Crystal & Space group & Case & Theory & Result \\
\hline
Sc2ZnGeN4 & I-4 & +0.8% biaxial strain in the (110) plane & r²SCAN & average volume per atom 13.0 A^3/atom \\
LaScZn2 & Fm-3m & - & TPSS & average volume per atom 22.4 A^3/atom \\
HfTi2S4Se2 & P-3m1 & - & HSE06+D3(BJ) & theoretical minimum direct band gap 0.764 eV \\
ordered SnS0.6Se0.4 & R-3m & - & r²SCAN & average volume per atom 25.6 A^3/atom \\
Ca3SeC3 & Cmmm & - & HSE & theoretical band gap Eg 1.02 eV \\
Nb-Cu-Ga compound Nb4CuGa & I422 & - & GGA-PBEsol & incompressibility 186 GPa \\
KZnSH & R-3m & - & PET-MAD-S 1.6 (machine-learned potential) & C44 26.73 GPa; Poisson's ratio (Hill) 0.241; polycrystalline P-wave velocity 4.749 km s⁻¹; polycrystalline transverse sound velocity 2.773 km s⁻¹; Debye temperature (elastic) 340.3 K \\
K2Ca2I5Br & P1 & - & GGA-PBEsol & Voigt–Reuss–Hill shear modulus 4.32 GPa; Hill Young's modulus EH 11.74 GPa; ω_max(Γ) of the simulation cell 198.4 cm-1; energy of mixing ΔE_mix (reference states: KCaBr3 and KCaI3, both in space group R-3) 2.856 meV atom⁻¹; Poisson's ratio (Hill) 0.358; polycrystalline P-wave velocity 2.381 km s⁻¹ \\
ordered InAs0.5Sb0.5 & P-4m2 & - & GGA-PBEsol & incompressibility 48 GPa \\
Cu3PSe4 & P-43m & - & PET-OMAD-S (machine-learned potential) & enthalpy of formation -0.13 eV atom⁻¹ \\
Zr2GaN & Cm & - & PET-OMAD-S (machine-learned potential) & average volume per atom 15.8 A^3/atom \\
Zr2Ti2GeSi & P4mm & - & MACE-MPA-0 (machine-learned potential) & average volume per atom 17.9 A^3/atom \\